Task: estimate the DFT-HSE06 result for N on O's site next to Ti on Hf's site in HfSiO4 in I41/amd (charge 0, spin 1/2, about Cs symmetry, nucleus: Hf with 7 O at 2.10 to 2.28 Å and 1 N at 2.31 Å, 2.31 Å from the atom with the most spin).
Answer: net unpaired spin inside the atomic Voronoi polyhedron -0.009 electrons, net p-electron spin within the atom's projector augmented-wave sphere -0.001 electrons and atomic d spin population ρd (PAW sphere) -0.010 electrons

Task: estimate the DD-PBE0 on HSE06 geometries result for C on Si's site next to Hf on Si's site in beta-Si3N4 in P63/m (charge -1, spin 1/2, about Cs symmetry, nucleus: Si with 4 N at 1.73 to 1.78 Å, 2.89 Å from the atom with the most spin, mean of 2 alike).
Answer: net unpaired spin inside the atomic Voronoi polyhedron 0.023 electrons

Task: estimate the PBEsol on HSE06 geometries result for Tc on C's site in C in Fd-3m (charge 0, spin 1/2, about D2d symmetry, nucleus: Tc with 12 C at 1.83 to 2.59 Å, part of the defect and with the most spin).
Answer: net unpaired spin inside the atomic Voronoi polyhedron 0.724 electrons

Task: estimate the r2SCAN on HSE06 geometries result for the complex formed by an Ag-on-Zn substitution and a Si-on-Zn substitution (Ag_Zn–Si_Zn) in zinc(II) oxide (charge +2, spin 1/2, about C1 symmetry, nucleus: Si with 4 O at 1.63 to 1.67 Å, part of the defect, 3.59 Å from the atom with the most spin).
Answer: net unpaired spin inside the atomic Voronoi polyhedron 0.000 electrons

Q: What does DFT-HSE06 give for O on P's site next to S on P's site in zinc-blende GaP in F-43m (charge +1, spin 1/2, about Cs symmetry, nucleus: P with 4 Ga at 2.36 Å, 5.98 Å from the atom with the most spin, mean of 2 alike) (remark: this charge is never the stable one)?
A: The net unpaired spin inside the atomic Voronoi polyhedron is 0.017 electrons, the s-orbital spin population in the atom's PAW sphere is 0.002 electrons and the net p-electron spin within the atom's projector augmented-wave sphere is 0.008 electrons.

Task: estimate the DD-PBE0 on HSE06 geometries result for La on Hf's site next to W on Hf's site in monoclinic HfO2 in P21/c (charge 0, spin 1/2, about C1 symmetry, nucleus: Hf with 7 O at 2.04 to 2.39 Å, 3.47 Å from the atom with the most spin).
Answer: net unpaired spin inside the atomic Voronoi polyhedron 0.006 electrons

Q: What does DD-PBE0 on HSE06 geometries give for a W-on-Si substitution (W_Si) in 3C-silicon carbide (3C polytype, charge 0, spin 1, about Td symmetry, nucleus: Si with 4 C at 1.89 Å, 4.36 Å from the atom with the most spin, mean of 6 alike)?
A: The net unpaired spin inside the atomic Voronoi polyhedron is 0.001 electrons.

Q: What does PBEsol on HSE06 geometries give for the complex formed by a C-on-O substitution and an Y-on-Zr substitution (C_O–Y_Zr) in HZO in Pc, #7 (polar orthorhombic phase, Hf and Zr in alternate (001) planes, charge 0, spin 1/2, on the O site with 2 Hf and 1 Zr at a mean 2.11 Å, about C1 symmetry, nucleus: Y with 7 O at 2.16 to 2.99 Å and 1 C at 2.52 Å, part of the defect, 2.52 Å from the atom with the most spin) (remark: this charge is never the stable one)?
A: The net unpaired spin inside the atomic Voronoi polyhedron is 0.050 electrons.